Calculated properties

formula  case  functional  remark  energy relative to the bulk rutile (P42/mnm) phase and free HF at 0 K [meV per cation]
6-cation-layer rutile (P42/mnm) TiO2(101) slab in vacuum  2 adsorbed HF per face in a 2×1 cell (50 Å²)  one-shot HSE06 on r2SCAN+rVV10 orbitals and geometries  not checked against measurements; these methods wrongly put other TiO2 phases below rutile  -5.7